With HISS + transition-state theory with a kT/h prefactor, we obtain for an ordinary Si–O bond near the interface between the SiO₂ film and Si₀.₅Ge₀.₅(001) strained to match Si (0.8 Å into the amorphous SiO2 from interface 1, total charge 0, reaction: among the atoms of Si-O + H2O, a step that breaks O-H and forms Si-O, Si-O and O-H) (remark: one path at one site in one model; a more direct path may be much lower; not checked against measurements) a log10 of the zero-point-corrected forward rate per second (at 125 °C) of -15.8, a log10 of the zero-point-corrected forward rate per second (at 400 °C) of -3.8, a log10 of the zero-point-corrected reverse rate per second (at 125 °C) of 2.6 and a log10 of the zero-point-corrected reverse rate per second (at 400 °C) of 7.1.
Calculations on an O vacancy near the interface of SiO2 on 4H-SiC(11-20) (5.0 Å into the amorphous SiO2 from interface 1, total charge 0, reaction: Si-Si + H2 → Si-H + H-Si) with RPBE + transition-state theory with a kT/h prefactor (remark: one path at one site in one model; not checked against measurements) yield a log10 of the zero-point-corrected forward rate per second (at 125 °C) of -14.0, a log10 of the zero-point-corrected forward rate per second (at 400 °C) of -2.8, a log10 of the zero-point-corrected reverse rate per second (at 125 °C) of -18.0 and a log10 of the zero-point-corrected reverse rate per second (at 400 °C) of -5.2.
Calculations on an O vacancy near the interface of orthorhombic HfO₂(100) on amorphous SiO₂ (3.0 Å into the orthorhombic HfO2 from interface 1, total charge +1, reaction: H in the O vacancy → the vacancy + H on a nearby anion) with HISS + transition-state theory with a kT/h prefactor (remark: one path at one site in one model; not checked against measurements) yield a log10 of the zero-point-corrected forward rate per second (at 125 °C) of -27.2, a log10 of the zero-point-corrected forward rate per second (at 400 °C) of -10.6, a log10 of the zero-point-corrected reverse rate per second (at 125 °C) of -2.1 and a log10 of the zero-point-corrected reverse rate per second (at 400 °C) of 4.3.
Calculations on oxygen vacancy near the Al₂SiO₅/GaN(0001) interface (5.0 Å into the amorphous Al2SiO5 from interface 1, the Ga face, (0001), of GaN against Al2SiO5, total charge 0, reaction: the O vacancy + H2 → 2 H on its cations) with r2SCAN+rVV10 + transition-state theory with a kT/h prefactor (remark: one path at one site in one model; may include a change elsewhere in the stack; not checked against measurements) yield a log10 of the zero-point-corrected forward rate per second (at 125 °C) of -8.9, a log10 of the zero-point-corrected forward rate per second (at 400 °C) of 0.3, a log10 of the zero-point-corrected reverse rate per second (at 125 °C) of -15.9 and a log10 of the zero-point-corrected reverse rate per second (at 400 °C) of -3.9.
With r2SCAN+rVV10 + transition-state theory with a kT/h prefactor, we obtain for Si dangling bond with two Si and one O back bonds near the Si(001)/HfSiO₄ interface (0.6 Å into the Si from interface 2, the lower (001) face of Si against HfSiO4, total charge 0, reaction: Si-H + H2O → Si-OH + H2) (remark: one path at one site in one model; not checked against measurements) a log10 of the zero-point-corrected forward rate per second (at 125 °C) of -4.1, a log10 of the zero-point-corrected forward rate per second (at 400 °C) of 3.1, a log10 of the zero-point-corrected reverse rate per second (at 125 °C) of -3.9 and a log10 of the zero-point-corrected reverse rate per second (at 400 °C) of 3.2.
With HISS + transition-state theory with a kT/h prefactor, we obtain for oxygen vacancy (V_O) close to the interface between amorphous La₂O₃ and amorphous SiO₂ (5.9 Å into the amorphous SiO2 from interface 1, total charge 0, reaction: Si-Si + H2 → Si-H + H-Si) (remark: one path at one site in one model; not checked against measurements) a log10 of the zero-point-corrected forward rate per second (at 125 °C) of -14.5, a log10 of the zero-point-corrected forward rate per second (at 400 °C) of -3.1, a log10 of the zero-point-corrected reverse rate per second (at 125 °C) of -21.3 and a log10 of the zero-point-corrected reverse rate per second (at 400 °C) of -7.1.